{"formula": "Cd2MgSeTe2", "sg": "P3m1, trigonal", "xc": "DFT (r2SCAN)", "remark": "without LO-TO splitting", "highest Γ-point phonon frequency [cm-1]": 293}
{"formula": "Mo2CoB2", "sg": "Immm, orthorhombic", "case": "(001) in-plane biaxial strain of +0.5%", "xc": "DFT (PBEsol)", "remark": "without LO-TO splitting", "highest Γ-point phonon frequency [cm-1]": 631}